1. Ge₄Ni(101) slab (P4/nbm), 7.6 Å film: r2SCAN meta-GGA WF 4.5 eV